DFT results

Crystal	Space group	System	Method	Remark	Result
hexagonal lanthanum oxysulfide	-	+4.5% biaxial strain parallel to (0001)	r2SCAN meta-GGA	-	total energy per atom referenced to zero strain 38.98 meV atom⁻¹; average of the two in-plane principal stresses (tension taken as positive) 6.514 GPa
cadmium telluride	-	uniaxially strained by +1.5% along [001]	PET-OMat-S (machine-learned potential)	-	total energy per atom referenced to zero strain 0.600 meV atom⁻¹; uniaxial stress (+ tensile, − compressive) 0.346 GPa
wurtzite GaN	P63mc	-0.75% biaxial strain in the (0001) plane	DFT (PBEsol)	-	total energy per atom referenced to zero strain 2.202 meV atom⁻¹
gallium arsenide	-	+4.5% (001) biaxial strain, out-of-plane dimension fixed	Tersoff (force field)	-	total energy per atom referenced to zero strain 43.88 meV atom⁻¹; average of the two in-plane principal stresses (tension taken as positive) 6.250 GPa
titanium nitride	-	+0.5% biaxial strain parallel to (110)	MEAM (force field)	-	total energy per atom referenced to zero strain 0.893 meV atom⁻¹; average of the two in-plane principal stresses (tension taken as positive) 2.957 GPa
Nowotny–Juza lithium zinc phosphide	-	-1.5% uniaxial deformation along [001], cell otherwise fixed	DFT (PBEsol)	-	total energy per atom referenced to zero strain 1.665 meV atom⁻¹; uniaxial stress (+ tensile, − compressive) -2.094 GPa
B2 MgAg	Pm-3m	+3% biaxial strain parallel to (001)	EAM (force field)	-	total energy per atom referenced to zero strain -0.027 meV atom⁻¹; average of the two in-plane principal stresses (tension taken as positive) 0.162 GPa
C	Fd-3m	+2% biaxial strain in the (001) plane	AIREBO (force field)	-	total energy per atom referenced to zero strain 15.90 meV atom⁻¹; average of the two in-plane principal stresses (tension taken as positive) 21.54 GPa
2H-zinc sulfide	-	+1% biaxial strain parallel to (0001)	DFT-LDA	-	total energy per atom referenced to zero strain 1.756 meV atom⁻¹; average of the two in-plane principal stresses (tension taken as positive) 1.665 GPa
fluorite cadmium fluoride	Fm-3m	+2.25% (001) biaxial strain, out-of-plane dimension fixed	DFT (PBE)	-	total energy per atom referenced to zero strain 7.836 meV atom⁻¹; average of the two in-plane principal stresses (tension taken as positive) 4.492 GPa
antifluorite sodium sulfide	Fm-3m	+3% (110) biaxial strain, out-of-plane dimension fixed	DFT (PBEsol)	-	total energy per atom referenced to zero strain 7.718 meV atom⁻¹; average of the two in-plane principal stresses (tension taken as positive) 1.861 GPa
rhombohedral germanium telluride	-	-2% biaxial strain parallel to (0001)	PET-OMAD-S (machine-learned potential)	-	total energy per atom referenced to zero strain 4.874 meV atom⁻¹; average of the two in-plane principal stresses (tension taken as positive) -1.517 GPa
Mg2Si	Fm-3m	-2.25% biaxial strain in the (001) plane, other dimensions held	DFT-LDA	-	total energy per atom referenced to zero strain 11.06 meV atom⁻¹; average of the two in-plane principal stresses (tension taken as positive) -3.766 GPa
SnSi5	I-4m2	+3% biaxial strain in the (001) plane	DFT (PBEsol)	-	total energy per atom referenced to zero strain 16.42 meV atom⁻¹; average of the two in-plane principal stresses (tension taken as positive) 3.794 GPa
wurtzite ZnO	P63mc	+2.25% uniaxial strain along [0001], other dimensions held	DFT (PBEsol)	-	total energy per atom referenced to zero strain 2.994 meV atom⁻¹; uniaxial stress (+ tensile, − compressive) 4.907 GPa
cubic aluminum phosphide	-	+2.4% (001) biaxial strain, out-of-plane dimension fixed	GFN1-xTB (tight binding)	-	total energy per atom referenced to zero strain 11.10 meV atom⁻¹; average of the two in-plane principal stresses (tension taken as positive) 3.288 GPa
rock-salt ScSb	Fm-3m	+1% biaxial strain in the (110) plane, other dimensions held	MACE-MPA-0 (machine-learned potential)	-	total energy per atom referenced to zero strain 2.451 meV atom⁻¹; average of the two in-plane principal stresses (tension taken as positive) 1.497 GPa
low quartz (silica)	-	uniaxially strained by +1.2% along [0001]	BKS (force field)	-	total energy per atom referenced to zero strain 0.578 meV atom⁻¹; uniaxial stress (+ tensile, − compressive) 1.206 GPa
boron nitride	F-43m	uniaxially strained by -1.5% along [110]	GFN1-xTB (tight binding)	-	total energy per atom referenced to zero strain 3.648 meV atom⁻¹; uniaxial stress (+ tensile, − compressive) -13.38 GPa
antifluorite lithium selenide	-	+2% biaxial strain parallel to (111)	PET-OMat-S (machine-learned potential)	-	total energy per atom referenced to zero strain 3.294 meV atom⁻¹; average of the two in-plane principal stresses (tension taken as positive) 1.351 GPa
niggliite (PtSn)	-	-3.6% biaxial strain parallel to (0001)	CHGNet 0.3.0 (machine-learned potential)	doubtful: it relaxed to a cell whose proportions differ from the given one's by over 8%	total energy per atom referenced to zero strain 15.78 meV atom⁻¹; average of the two in-plane principal stresses (tension taken as positive) -3.172 GPa
B3 beryllium sulfide	-	uniaxially strained by +3% along [111]	DFT (PBE)	-	total energy per atom referenced to zero strain 7.094 meV atom⁻¹; uniaxial stress (+ tensile, − compressive) 5.375 GPa
InAl2NAs2	I-4m2	+2% biaxial strain parallel to (001)	r2SCAN meta-GGA	-	total energy per atom referenced to zero strain 6.521 meV atom⁻¹; average of the two in-plane principal stresses (tension taken as positive) 2.768 GPa
silver	-	+1.5% biaxial strain parallel to (001)	r2SCAN meta-GGA	doubtful: the k-mesh, or the interpolation on it, may be too coarse	total energy per atom referenced to zero strain -0.313 meV atom⁻¹; average of the two in-plane principal stresses (tension taken as positive) 0.369 GPa